Simulation summary

Formula  Space group  Case  Theory  Remark  γ_surf [J m⁻²]
TaRuCo  P63/mmc  (10-10) surface, 3.6 Å film  hybrid DFT (HSE06)  doubtful: it includes the strain energy of another functional's geometry  2.99
RuIn3 intermetallic  P42/mnm  (100) slab, thickness t = 14.0 Å  r2SCAN+D3(BJ)+SOC  doubtful: it includes the strain energy of another functional's geometry  1.74
ordered BaSe0.5Te0.5 (110)  P4/mmm  thickness t = 13.5 Å  optB86b-vdW  doubtful: it includes the strain energy of another functional's geometry  0.39
orthorhombic Pt3Si (100)  -  thickness t = 5.5 Å  HSEsol  doubtful: it includes the strain energy of another functional's geometry  2.05